DFT results

Compound  Symmetry  Theory  Result
orthorhombic P10Zn7  Fdd2, No. 43  r2SCAN  hole mass (along a) 0.69 m_e; hole mass (along b) 1.5 m_e; hole mass (along c) 1.6 m_e
monoclinic Cr2GaNaO8  C2/m, No. 12  r2SCAN  hole mass (along b) 1.4 m_e; hole mass (at 17° from [10−1]) 2.0 m_e; hole mass (at 5° from [101]) 34 m_e
trigonal AgCl6HfNa  P-31c, No. 163  r²SCAN+rVV10  hole mass (in the ab plane) 14 m_e; hole mass (along c) 17 m_e
triclinic CrLu2MgO6  P-1, No. 2  r²SCAN+U  hole mass (at 23° from [110]) 3.7 m_e; hole mass (at 22° from [101]) 4.3 m_e; hole mass (at 5° from [011]) 38 m_e